Simulation summary

formula  space group  system  theory  remark  result
MgAs<sub>2</sub>O<sub>6</sub>  C2/m  -  AFQMC  -  E<sub>coh</sub> per atom 4.337 eV atom⁻¹
Cu₂ZnGeS₂Te₂  Fmm2  external pressure of 4 GPa  mBEEF  -  volume per atom 21.5 A^3/atom
CuTiSn  P6<sub>3</sub>mc  -  HISS  -  calculated bandgap 0.00 eV
LaTiC  Pmmn  on the lattice of LaScC  r²SCAN  -  electronic density of states near the Fermi level (within about 0.2 eV) 1.000 states/eV per atom; orientation-averaged ρλ product 17.61 10⁻¹⁶ Ω m²
RbMg<sub>4</sub>Sb<sub>3</sub>  P4/mmm  at 2 GPa  vdW-DF2  without LO-TO splitting  ω<sub>max</sub>(Γ) 273 cm^-1
L12 ZrIr<sub>3</sub>  Pm-3m  -  rMS-RPBEl  -  electronic density of states near the Fermi level (within about 0.2 eV) 0.668 states/eV per atom; Fermi velocity averaged over the Fermi surface 5.206 10⁵ m/s
In5PAs2Sb2  Imm2  +1.2% shear strain between [100] and [001]  r²SCAN  doubtful: the gap is so narrow that the bands may be crossed or inverted  calculated bandgap 0.02 eV
Cu<sub>2</sub>AsTe  P-6m2  on the lattice of Pd2AsTe  HSE  -  electronic density of states near the Fermi level (within about 0.2 eV) 0.508 states/eV per atom; Fermi velocity averaged over the Fermi surface 7.885 10⁵ m/s
TaTiGe  I4/mmm  -  SevenNet-l3i5 (machine-learned potential)  -  volume per atom 16.2 A^3/atom
Hf<sub>8</sub>Rh<sub>2</sub>AgAu  I4/mmm  -  MACE-MPA-0 (machine-learned potential)  -  K<sub>0</sub> 151 GPa
CsCaP  P4/nmm  at 8 GPa  r²SCAN  -  volume per atom 28.3 A^3/atom
B<sub>3</sub>PAsSb  P3m1  -0.75% biaxial strain in the (0001) plane  r2SCAN0  -  calculated direct band gap 3.168 eV
Cd<sub>5</sub>HgSe<sub>6</sub>  P31m  -  GGA-PBEsol  -  formation energy -0.50 eV atom⁻¹
CaScZn<sub>4</sub>  Pmmm  -  r²SCAN  without LO-TO splitting  ω<sub>max</sub>(Γ) 233 cm^-1
L12 Cu3Ag  Pm-3m  -  DFT-LDA  -  K<sub>0</sub> 175 GPa
Li<sub>2</sub>RaGeSe<sub>4</sub>  I-42m  -  r2SCAN+SOC  -  formation energy -1.31 eV atom⁻¹
InAl<sub>2</sub>N<sub>3</sub>  I-4m2  +1% biaxial strain in the (001) plane, other dimensions held  GGA-PBEsol  without LO-TO splitting  ω<sub>max</sub>(Γ) 696 cm^-1
Ti2NbV2Fe  C2/m  -  PET-OMat-S (machine-learned potential)  -  volume per atom 15.3 A^3/atom
LiBaAlBi<sub>2</sub>  I-4m2  -  DFT-LDA  -  formation energy -0.62 eV atom⁻¹
YScCu<sub>2</sub>Ga<sub>2</sub>  P-3m1  -  GGA-PBEsol  -  K<sub>0</sub> 98 GPa
AgCuZnSiTe<sub>4</sub>  I-4  -  r²SCAN  -  hole effective mass m<sub>h</sub>* harmonically averaged over directions 0.217 mₑ; max. Γ phonon freq. (computed cell) 324.5 cm^-1
SrCa<sub>2</sub>Se<sub>3</sub>  P-3m1  -  r²SCAN  -  mass density 4.048 g/cm3; average nearest-neighbor distance ⟨d<sub>NN</sub>⟩ 3.007 angstrom; cell length a 4.276 angstrom; lattice parameter c 10.48 angstrom; mean Se-site bond distance (CN = 6) 3.025 angstrom
TaNb<sub>3</sub>Au<sub>2</sub>  Amm2  -  r²SCAN  -  lowest zone-center optical phonon frequency (negative if imaginary) 71.49 cm^-1
V<sub>3</sub>Mo<sub>2</sub>  R-3m  at 12 GPa  AM05  -  volume per atom 13.1 A^3/atom